Simulation summary

Compound, Symmetry, Functional, Average distance from Zr to its 14 nearest neighbors [Å]
Zr7NbPd2, Amm2, PBEsol, 3.163